Computed values

## AlW7 in P4/mmm
EAM (force field) results
volume: 16.2 Å³/atom

## K2Pt4S5Se in Cm
r2SCAN results
formation energy: -0.81 eV/atom

## Al2Co in Fm-3m
MACE-MPA-0 (machine-learned potential) results
bulk modulus: 109 GPa

## CCsNS in Pbcm
r2SCAN results
remark: doubtful
hole mass (harmonic mean over directions): 2.043 m_e

## InLiNbRh in F-43m
MACE-MPA-0 (machine-learned potential) results
lowest optical phonon at the zone centre (negative if imaginary): 182.1 cm⁻¹

## Pb11SiSn2 in R3m
PBEsol results
density of states within about 0.4 eV of the Fermi level: 0.283 states/eV per atom

## InSnSb in P63mc
MACE-MPA-0 (machine-learned potential) results
bulk modulus: 27 GPa

## stannic sulfide, 2D sheet, under an in-plane biaxial strain of +1.2%
PBEsol results
ionization energy: 6.83 eV

## Ca4F4STe in Cmmm, uniaxially strained by +1.2% along [010]
r2SCAN results
lattice constant a: 5.419 Å
lattice constant b: 12.47 Å
lattice constant c: 5.420 Å
density: 3.590 g/cm³
mean distance to the nearest neighbour: 2.514 Å
shortest distance from Ca to its first shell of neighbours: 2.331 Å

## PtRh4Si2 in R-3m
r2SCAN results
density of states within about 0.2 eV of the Fermi level: 0.577 states/eV per atom
shear modulus (Hill average): 44.96 GPa
Young's modulus (Hill average): 125.9 GPa
elastic constant C11: 306.2 GPa
elastic constant C12: 249.7 GPa
elastic constant C13: 172.2 GPa

## ZrTi5AlAs2 in Amm2
HSE06 results
formation energy: -0.69 eV/atom

## Ag2Co5Ir in Amm2
optPBE-vdW results
net magnetic moment: 1.18 μB/atom

## TaS2H in R3m
rMS-RPBEl results
remark: doubtful: it includes the strain energy of another functional's geometry
formation energy: -0.75 eV/atom

## ordered Zn0.5Hg0.5S in P21/m, same cell size and shape as CdHgS2
rev-vdW-DF2 results
mean electron effective mass: 0.17 m_e

## C10H22MnN4O16P4 in P-1, external pressure of 2.5 GPa
rev-vdW-DF2+U results
net magnetic moment: 0.09 μB/atom

## ramsdellite titanium(IV) oxide
WC results
theoretical smallest direct gap: 2.643 eV
experimental value: TiO2 (anatase, I41/amd): smallest direct gap = 3.5 eV

## CrGa in Fd-3m
HSE06 results
formation energy: -0.01 eV/atom

## Ag2CuSe4Sn in I-4
SevenNet-l3i5 (machine-learned potential) results
bulk modulus: 50 GPa

## PdCu2Te6 in P-31m, +0.5% biaxial strain in the (0001) plane
LDA results
theoretical band gap: 0.00 eV

## GeSi2TaW2 in Amm2, external pressure of 10 GPa
HSE06 results
density of states within about 0.2 eV of the Fermi level: 0.434 states/eV per atom

## Al8PAs3Sb4 in C2
r2SCAN results
shortest distance from Sb to its first shell of neighbours: 2.649 Å
longest distance from Sb to its first shell of neighbours: 2.675 Å

## Ge4S7Sb2 in R-3m, ε = -3% along [1-100], all other strain components zero
r2SCAN+rVV10 results
remark: doubtful: the gap is so narrow that the bands may be inverted
hole mass (harmonic mean over directions): 0.408 m_e

## GaS8Sn4 in F-43m
PBEsol results
lowest optical phonon at the zone centre (negative if imaginary): 44.70 cm⁻¹

## NbAu2 in P6/mmm, -4.5% biaxial strain in the (11-20) plane
PBEsol results
remark: doubtful
mean Fermi velocity: 5.653 10⁵ m/s